Calculated properties

formula; space group; functional; atomic volume [Å³ per atom]
TiTaAuN; P63mc, no. 186; DFT-r2SCAN; 13.8